Computed values

| Compound | Space group | Method | Result |
|---|---|---|---|
| Cs3Ce2NpTe6 | C2/m | r2SCAN+rVV10 | electron density-of-states effective mass 14 mₑ; effective density of states in the conduction band at 300 K 1.3e+21 per cm³; splitting between the lowest CB and the next like-spin CB 0.00 eV; hole DOS effective mass 14 mₑ; valence-band effective DOS at 300 K 1.3e+21 per cm³; valence-band separation Ev1 − Ev2 within the VBM spin channel 0.00 eV |
| Yb3Ni6Si2 | Im-3m | DFT-r2SCAN | stiffness matrix element C11 180 GPa; stiffness matrix element C12 80.0 GPa; stiffness matrix element C44 83.3 GPa |